Computed values

GGA-PBEsol run on Ta-W-Co compound TaWCo₆ (P4/mmm), neutral tungsten on the cobalt site (W_Co) (next to 8 Co and 4 W), (001) biaxial strain ε = -3.6%, 32-atom cell, relative to the pure elements finished: ΔEf = 2.1 eV